amorphous Si₃N₄ with 4.3×10¹⁴ cm⁻² NH₂ and 4.3×10¹⁴ cm⁻² NH, reaction N-H* + MoCp2H2 → N-MoH(C5H5)2* + H2 (MoCp2H2 = bis(cyclopentadienyl)dihydridomolybdenum) at a full inhibitor layer of acetylacetone (enol) (bound by Hacac + NH2* → C5H7O2* + NH3; 3.4 per nm²), A = 1.16 nm², P = 10 Pa by transition-state theory on optB88-vdW//r2SCAN+rVV10 (remark: not checked against measurements; from a constrained structure, not a true saddle; its edge-sharing tetrahedra may be unusually reactive; its electronic state is in doubt; one patch of a glass that a learned potential made; the final products' energy is unknown; the slab has a lower form; with estimated vibrations) → log10(net TOF / s⁻¹) at 150 °C, without competing reactions -68.7, log10(net TOF / s⁻¹) at 250 °C, without competing reactions -55.9, log10(net TOF / s⁻¹) at 350 °C, without competing reactions -47.2
amorphous SiO₂ surface with an OH density of 4.1 nm⁻², reaction O-H* + HfCp2Me2 → O-Hf(C5H5)2Me* + CH4 (HfCp2Me2 = bis(cyclopentadienyl)dimethylhafnium) at a full inhibitor layer of (dimethylamino)trimethylsilane (bound by SiMe3(NMe2) + H* → SiC3H9* + C2H7N; 2.8 per nm²), A = 1.45 nm², P = 10 Pa by transition-state theory on optB88-vdW//r2SCAN+rVV10 (remark: not checked against measurements; an upper limit; from a constrained structure, not a true saddle; one patch of a glass that a learned potential made; the final products' energy is unknown; the slab has a lower form; the true top may be higher; with estimated vibrations) → log10(net TOF / s⁻¹) at 150 °C, without competing reactions -23.1, log10(net TOF / s⁻¹) at 250 °C, without competing reactions -19.1, log10(net TOF / s⁻¹) at 350 °C, without competing reactions -16.3
amorphous HfO₂ surface with an OH density of 6.7 nm⁻², reaction O-H* + HfCp(NMe2)3 → O-Hf(C5H5)(NMe2)2* + HNMe2 (HfCp(NMe2)3 = (cyclopentadienyl)tris(dimethylamido)hafnium) at a full inhibitor layer of benzenethiol (bound by PhSH + OH* → C6H5S* + H2O; 4.2 per nm²), less one molecule per cell,, A = 1.19 nm², P = 10 Pa by transition-state theory on ωB97M-V//r2SCAN+rVV10 (remark: not checked against measurements; a surface atom is drawn up, over an unknown barrier; from a constrained structure, not a true saddle; one patch of a glass that a learned potential made; the true top may be higher; with estimated vibrations) → log10(net TOF / s⁻¹) at 150 °C, without competing reactions -4.7, log10(net TOF / s⁻¹) at 250 °C, without competing reactions -5.2, log10(net TOF / s⁻¹) at 350 °C, without competing reactions -5.5
pristine Ru(0001), reaction [C6H15O3Si]* + MoO2Cl2 → Cl* + [C6H15O3Si]MoO2Cl* at a full inhibitor layer of trimethoxy(propyl)silane (bound by Si(nPr)(OMe)3 → SiC6H15O3* + ½ H2; 1.9 per nm²), A = 1.57 nm², P = 10 Pa by transition-state theory on optB88-vdW//r2SCAN+rVV10 (remark: not checked against measurements; from a constrained structure, not a true saddle; other bonds change too; the adsorbed precursor is ionized, so this holds only at about one per cell; the product can fall back, so it assumes a further step that takes 1 s; the top may be a constrained point on the way into the layer; with estimated vibrations) → log10(net TOF / s⁻¹) at 250 °C, without competing reactions -7.0, log10(net TOF / s⁻¹) at 400 °C, without competing reactions -8.5, log10(net TOF / s⁻¹) at 550 °C, without competing reactions -9.3
pristine W(110), reaction Mo(MeCp)(CO)2(NO) → Mo(MeCp)(CO)(NO)* + CO* (Mo(MeCp)(CO)2(NO) = dicarbonyl(methylcyclopentadienyl)(nitrosyl)molybdenum) at a full inhibitor layer of acetic acid (bound by AcOH → C2H3O2* + ½ H2; 7.4 per nm²), less one molecule per cell,, A = 1.48 nm², P = 10 Pa by transition-state theory on rev-vdW-DF2//r2SCAN+rVV10 (remark: not checked against measurements; from a constrained structure, not a true saddle; other bonds change too; the inhibitors move aside, over an unknown barrier; the top may be a constrained point on the way into the layer; with estimated vibrations) → log10(net TOF / s⁻¹) at 150 °C, without competing reactions -35.1, log10(net TOF / s⁻¹) at 250 °C, without competing reactions -29.4, log10(net TOF / s⁻¹) at 350 °C, without competing reactions -25.5
clean TiN (100) facet, reaction [C6H4N3]* + Ru(tmm)(CO)3 → [C6H4N3]Ru(tmm)(CO)2* + CO (Ru(tmm)(CO)3 = tricarbonyl(trimethylenemethane)ruthenium) at a full inhibitor layer of benzotriazole (bound by benzotriazole → C6H4N3* + ½ H2; 5.0 per nm²), less one molecule per cell,, A = 1.78 nm², P = 10 Pa by transition-state theory on optB88-vdW//r2SCAN+rVV10 (remark: not checked against measurements; from a constrained structure, not a true saddle; the final products' energy is unknown; with estimated vibrations) → log10(net TOF / s⁻¹) at 150 °C, without competing reactions -57.2, log10(net TOF / s⁻¹) at 250 °C, without competing reactions -46.8, log10(net TOF / s⁻¹) at 350 °C, without competing reactions -39.6